Simulation summary

r2SCAN meta-GGA predicts that Ga3PAs2 in Pmm2 has a ΔH<sub>f</sub> of -0.5 eV per atom.
DFT-LDA gives Ta2SnVS8 in Pmm2 (remark: doubtful: it includes the strain energy of another functional's geometry) a ΔH<sub>f</sub> of -0.8 eV per atom.
r2SCAN meta-GGA gives W2O2Cl3F3 in Pm (remark: doubtful: it includes the strain energy of another functional's geometry) a ΔH<sub>f</sub> of -2.0 eV per atom.
MACE-MPA-0+D3(BJ) (machine-learned potential) predicts that Sc<sub>2</sub>GeS<sub>4</sub> in #166 has a ΔH<sub>f</sub> of -0.8 eV per atom.